Calculated properties

Compound	Space group	System	Functional	Result	lab value
orthorhombic NbW2MoSe8	Pmm2, No. 25	substitutional P on the Se site (site 1 of 4), 1-in-16 replacement	r²SCAN+D3(BJ)	lattice parameter along the a axis 3.346 Å; lattice parameter b 12.76 Å; c 5.794 Å; mean dopant-site bond length (CN = 3) 2.403 Å; ΔV/V (per-atom volumes) -0.852 %	-
potarite (PdHg)	-	substitutional Al on the Hg site, 1-in-16 replacement	DFT-PBEsol	lattice parameter along the a axis 3.016 Å; c 3.721 Å; mean dopant-site bond length (CN = 12) 2.816 Å; ΔV/V (per-atom volumes) -0.894 %	-
monoclinic LuScSi2O7	C2, No. 5	substitutional Cl on the O site (site 3 of 4), 1-in-21 replacement	DFT-PBEsol	lattice parameter along the a axis 6.746 Å; lattice parameter b 8.803 Å; c 4.728 Å; mean dopant-site bond length (CN = 2) 2.727 Å; ΔV/V (per-atom volumes) 4.294 %	-
rhombohedral TiNiSi4	R-3m, No. 166	-	DFT-PBEsol	lattice parameter along the a axis 3.642 Å; c 22.65 Å; density 4.193 g/cm^3; average nearest-neighbor distance ⟨dNN⟩ 2.353 Å; separation of the closest pair of atoms 2.284 Å	-
trigonal HfSn3Se8	P-3m1, No. 164	-	PBE+D3(BJ)	lattice parameter along the a axis 7.630 Å; c 6.027 Å; density 6.374 g/cm^3; average nearest-neighbor distance ⟨dNN⟩ 2.700 Å; mean interlayer spacing ⟨d⟩ 6.027 Å	-
rhombohedral InGaAsSb	R3m, No. 160	-	DFT-PBE	lattice parameter along the a axis 4.387 Å; c 21.47 Å; density 5.307 g/cm^3; average nearest-neighbor distance ⟨dNN⟩ 2.590 Å; separation of the closest pair of atoms 2.492 Å	-
wurtzite magnesium telluride	P63mc, No. 186	-	DFT-r2SCAN	lattice parameter along the a axis 4.573 Å; c 7.448 Å	a = 4.54, c = 7.39 Å (wurtzite, 298 K)
trigonal Cd3Zn3TeS2Se3	P31m, No. 157	-	DFT-PBE	lattice parameter along the a axis 7.260 Å; c 6.906 Å	-
SnSi4C5	R3m	Ge substituting for Si (site 4 of 4), 1 in 16	DFT-PBE	lattice parameter along the a axis 3.202 Å; c 39.51 Å; mean dopant-site bond length (CN = 4) 1.997 Å; ΔV/V (per-atom volumes) 0.744 %	-
Hf2Zr2CN3	R-3m	Sn substituting for Zr, 1 in 8	DFT-r2SCAN	lattice parameter along the a axis 3.258 Å; c 31.96 Å; mean dopant-site bond length (CN = 6) 2.411 Å; ΔV/V (per-atom volumes) 1.824 %	-
rhombohedral TiTaC2	R-3m, No. 166	substitutional N on the C site, 1-in-14 replacement	DFT-PBEsol	lattice parameter along the a axis 3.091 Å; c 15.09 Å; mean dopant-site bond length (CN = 6) 2.197 Å; ΔV/V (per-atom volumes) -0.329 %	-
trigonal LiCu3In2	P-3m1, No. 164	substitutional Ag on the Cu site (site 1 of 4), 5.56% Ag substitution	DFT-PBE	lattice parameter along the a axis 4.281 Å; c 14.49 Å; mean dopant-site bond length (CN = 8) 2.734 Å; ΔV/V (per-atom volumes) 1.761 %	-
Ga3SbAs2	P3m1	-	DFT-PBE	lattice parameter along the a axis 4.188 Å; c 10.26 Å; density 5.123 g/cm^3; average nearest-neighbor distance ⟨dNN⟩ 2.525 Å; separation of the closest pair of atoms 2.492 Å	-
tetragonal TiZnGa2	P4/mmm, No. 123	-	DFT-PBE	lattice parameter along the a axis 3.975 Å; c 3.887 Å	-
Pt2Pd4Si3	Amm2	-	DFT-PBEsol	lattice parameter along the a axis 3.553 Å; lattice parameter b 11.14 Å; c 6.411 Å	-
ferrous sulfide	-	2D sheet	DFT (LDA)	lattice parameter along the a axis 3.511 Å; out-of-plane distance between the outermost atoms 2.392 Å	-
trigonal In2Ga2SSe3	P3m1, No. 156	biaxially strained by +1% in the ordered crystal's own (0001) plane	PBE+D3(BJ)	lattice parameter along the a axis 3.889 Å; c 16.07 Å	-
monoclinic TiSnS2Se2	P2/m, No. 10	-	PBE+D3(BJ)	lattice parameter along the a axis 5.696 Å; lattice parameter b 3.576 Å; c 6.459 Å; density 4.908 g/cm^3; average nearest-neighbor distance ⟨dNN⟩ 2.527 Å; lattice angle β of the conventional cell 91.80 degrees	-
hcp copper	-	-	DFT-PBEsol	lattice parameter along the a axis 2.525 Å; c 4.120 Å	-
rhombohedral NiFe	R-3m, No. 166	-	DFT-PBE	lattice parameter along the a axis 2.512 Å; c 12.40 Å	-
orthorhombic GaAlN2	C222, No. 21	-0.5% biaxial strain in the (110) plane ({100} of the parent cubic lattice)	DFT-PBE	lattice parameter along the a axis 4.458 Å; lattice parameter b 4.503 Å; c 4.440 Å	-
trigonal titania	P3121, No. 152	substitutional P on the O site, 1-in-18 replacement	DFT-PBE	lattice parameter along the a axis 5.798 Å; c 6.388 Å; mean dopant-site bond length (CN = 2) 2.422 Å; ΔV/V (per-atom volumes) 2.032 %	-
cubic In4Se3S	Pm-3m, No. 221	-	DFT-r2SCAN	lattice parameter along the a axis 5.815 Å; density 6.149 g/cm^3; average nearest-neighbor distance ⟨dNN⟩ 2.908 Å; mean separation ⟨d⟩ between indium and its 6 closest neighbors 2.908 Å	-
rhombohedral InFeO3	R32, No. 155	-	DFT-PBE	lattice parameter along the a axis 5.341 Å; c 14.27 Å	-